Simulation summary

## amorphous oxide of In and Ga in the atomic ratio 1:2, O atom (bonded to 3 Ga; 3.86 Å from the defect) (the higher in coupling of 2 such) at interstitial H (charge -1; as H on metal; nearest metals Ga at 1.5 Å, In at 3.0 Å, In at 3.0 Å, Ga at 3.1 Å and Ga at 3.2 Å)
r²SCAN results
remark: such values missed their lab check; a learned potential made the glass; usually not the lowest form at this charge
¹⁷O quadrupolar coupling constant C_Q: 4.07 MHz
EFG tensor asymmetry: 0.76

## gas-phase reaction Ir(MeCp)(C4H6) → Ir(MeCp) + butadiene, C4H6: butadiene
ωB97M(2)//PBE0-D3(BJ) results
remark: not checked against measurements
bond dissociation energy at 298 K (as an enthalpy): 493.7 kJ mol⁻¹

## O-site vacancy in amorphous quaternary In–Ga–Zn–O, In:Ga:Zn = 2:3:1, mean across samples, EF at CBM, reservoir ½O₂
HISS results
remark: a learned potential made the glass; not checked against measurements
defect formation energy at the lowest-energy site, q = +2: 3.02 eV
defect formation energy at the lowest-energy site, q = 0: 2.78 eV

## In₂O₃ (amorphous), In atom (bonded to 4 O; to 6 O without the defect; 3.09 Å from the defect) at an O vacancy holding two H (charge 0; as two H on metals; the missing O was bonded to 4 In; nearest metals In at 1.8 Å, In at 2.4 Å, In at 2.5 Å, In at 3.1 Å and In at 3.7 Å)
HSE06 on r2SCAN geometries results
remark: such values missed their lab check, which had only other elements; a learned potential made the glass
¹¹⁵In NMR quadrupolar coupling parameter C_Q: 238 MHz

## reaction N2H4* → 2 NH2* on Mo(110) precovered with 1.1 PhEt per nm², 1.75 nm² cell, PhEt: ethylbenzene
r2SCAN+rVV10//rev-vdW-DF2 results
remark: the same calculation in rev-vdW-DF2 missed its lab check on clean surfaces' barriers; any barrier to entering the layer is left out
Ea,app (from the gas-phase reactant): -1.26 eV

## hydroxylated (0001) surface of α-Al₂O₃ with a bridging OH density of 15.3 nm⁻², C atom (in C13H17HfO; bonded to 3 C) of the adsorbed product of the step O-H* + Hf(MeCp)2Me(OMe) → O-Hf(MeCp)2(OMe)* + CH4, surface concentration Γ = 0.73 nm⁻²
r2SCAN+rVV10 results
remark: the product may have lower forms
length of the shortest carbon–carbon bond: 1.38 Å
upper end of the C–C bond-length range: 1.49 Å
z − z(top heavy atom of the adsorbate-free surface): 4.0 Å

## H atom loss from the rearranged gas-phase RuH₂⁺ ion to give RuH⁺
ωB97M-V//ωB97X-D3(BJ) results
remark: not checked against measurements; a ground state's spin is unsure
energy of dissociation at 0 K: 3.53 eV

## an isolated pair of neutral Tc and La atoms, lowest electronic state found, classical scattering by the repulsive part of the potential, by centre-of-mass energy
scalar-relativistic MP2 results
remark: not checked against measurements; less sure, as one determinant describes the pair poorly; far from CCSD(T), as second order isn't enough
elastic momentum-transfer cross section Qm at 1000 eV: 1.96 Å²
elastic momentum-transfer cross section Qm at 3000 eV: 1.07 Å²

## fcc Rh(111) / 4 atomic planes of fcc Al(111) / fcc Rh(111) junction, bottom → top, strain ε_max = 3.2%, 0° between close-packed rows, aligned leads
r²SCAN results
remark: an idealized interface
plane-to-plane distance from the topmost aluminum layer to the first rhodium layer above it: 1.96 Å
shortest aluminum–rhodium distance between the aluminum and the rhodium on top of it: 2.51 Å

## aqueous conversion of [Sn(H3SiO4)(OH)3(H2O)2] (distorted octahedral, singlet, ligand bound by 1 O, protonated at O ×3) to [Sn(H3SiO4)(OH)3(H2O)] (trigonal bipyramidal, singlet, ligand bound by 1 O, protonated at O ×3), balanced by liquid water; ligand, in any protonation state: silicate
LC-ωPBE-D3(BJ)/SMD//B3LYP-D4 with no outer waters results
remark: not checked against measurements
standard Gibbs energy difference (products − reactants) at 25 °C: 4.2 kJ mol⁻¹

## Al(CH3CH(CH2)CH3)2(CH2CHCH2) adsorbed on Al/Ir-terminated IrAl(110)
rev-vdW-DF2 results
remark: this method missed its lab check; a pose with a barely broken bond is lower; some starts fell apart, so it may be short-lived
adsorption energy (negative values indicate binding): -2.84 eV
E_f [reference phases: Al(s), CH₄(g), H₂(g)]: 5.64 eV

## β-Ga2O3 (C2/m), N on O's site, on the O site with 3 Ga neighbours at a mean 1.87 Å, net spin 1 μB at charge +2 and 0 μB at charge +1, in a metastable form at charge +2
HISS results
remark: the host also self-traps holes; such values missed their lab check
vertical absorption energy for exciting a valence band electron to the defect at charge +2: 2.14 eV

## the gas-phase reaction Ti(NMe2)3(Me-amd) → Ti(NMe2)2(Me-amd) + NMe2, Me-amd: N,N'-dimethylacetamidinato
a collision-limit estimate on r2SCAN-D4//PBE0-D3(BJ) results
remark: not checked against measurements
upper-limit estimate of log10(k∞ / s⁻¹) at T = 200 °C: -9.4
upper-limit estimate of log10(k∞ / s⁻¹) at T = 300 °C: -4.2
upper-limit estimate of log10(k∞ / s⁻¹) at T = 400 °C: -0.6

## third transition state of the Si-O cleavage reaction in the aqueous etching of SiO₂ by H₃PO₄ (modeled with the Si(OSiH₃)₃-OH cluster), 3 further explicit waters, etchant at 1 mol/L, associative path; at this point: Si-O breaks
B3LYP-D4/C-PCM results
Si–O(leaving group) distance: 2.274 Å
unsigned wavenumber of the imaginary mode: 96 cm⁻¹

## isolated neutral Cu–Cu atom pair, energetically most favorable electronic state identified
scalar-relativistic r2SCAN results
energy of the next electron configuration found above the lowest at 1.2 Å separation: 0.29 eV
energy of the next electron configuration found above the lowest at 1.3 Å separation: 0.56 eV
energy of the next electron configuration found above the lowest at 1.4 Å separation: 0.94 eV

## clean W(110), reaction HfCl4 → HfCl3* + Cl* at a full inhibitor layer of butylamine (bound by BuNH2 → C4H10N* + ½ H2; 6.1 per nm²), less one molecule per cell,, surface cell area 1.48 nm²
rev-vdW-DF2//r2SCAN+rVV10 results
remark: not checked against measurements; the inhibitors move aside, over an unknown barrier
ΔE_rxn (separated reactants → adsorbed products): 0.47 eV

## gaseous HfO⁻, doublet, anion of: hafnium monoxide
ωB97X-D3(BJ) results
Hf–O distance: 1.783 Å

## the 180° domain wall on (31-40) in wurtzite CuI, an IDB* with a kink every 3½ cells, whose step moves those kinks, at +3% biaxial strain across the polar axis
r2SCAN+rVV10 results
remark: this method missed its lab check
lattice expansion perpendicular to the wall plane: -7 pm

## amorphous indium gallium zinc oxide with an atomic ratio of In:Ga:Zn = 1:4:1, Ga atom (bonded to 5 O; to 4 O without the defect; 3.84 Å from the defect) at an O vacancy (charge +2; the missing O was bonded to 3 Ga; nearest metals Ga at 1.8 Å, Ga at 2.1 Å, Ga at 2.3 Å, In at 2.8 Å and Ga at 3.3 Å)
HSE06 on r2SCAN geometries results
remark: such values missed their lab check; a learned potential made the glass; includes a lasting rearrangement of the glass
⁷¹Ga quadrupole coupling constant (C_Q): 20.0 MHz

## gas-phase reaction e + AgCl → Cl⁺ + Ag + 2e
PBE0-D3(BJ)//ωB97X-D3(BJ) results
remark: not checked against measurements
thermochemical threshold Eth(0 K): 16.08 eV

## GaSe-type GaTe monolayer on a polar α-In₂Se₃ monolayer, 1×1 on 1×1 cells, the polar layer strained to fit, the polar layer's dipole away from GaSe-type GaTe, which lies on its sixfold side
HSE06-D3(BJ) on r2SCAN+rVV10 geometries results
remark: not checked against measurements
V(top vacuum) − V(bottom vacuum): -1.137 V

## a-Ta₂O₅ with an OH site density of 4.7 sites/nm², inhibitor layer of butylphosphonic acid (bound by BuPO3H2 + OH* → PC4H10O3* + H2O), surface cell area 1.27 nm²
HSE06-D3(BJ)//r2SCAN+rVV10 results
remark: r2SCAN+rVV10 missed its lab check on layers' densities and losses; one patch of a glass that a learned potential made; sensitive to the site; the slab has a lower form
maximum coverage before sites run out or added molecules gain over 1.2 eV less than the first: 4.7 molecules per nm²

## amorphous indium gallium zinc oxide with an atomic ratio of In:Ga:Zn = 2:1:2, O atom (bonded to 2 Ga and 2 Zn; 3.40 Å from the defect) at interstitial H (charge -1; as H on metal; nearest metals Zn at 1.8 Å, In at 1.8 Å, Zn at 3.0 Å, Ga at 3.0 Å and In at 3.0 Å)
LAK on r2SCAN geometries results
remark: such values missed their lab check; a learned potential made the glass; usually not the lowest form at this charge; includes a lasting rearrangement of the glass
¹⁷O quadrupolar coupling constant C_Q: -3.02 MHz

## wurtzite Al0.75Sc0.25N with C on 2.08% of the anion sites and O on 2.08% of the anion sites, stress-free, one quasi-random Al36Sc12CN46O cell
GGA-PBEsol results
static dielectric constant in the c-plane, strain-clamped: 9.62
static relative permittivity εr along c at constant strain: 13.80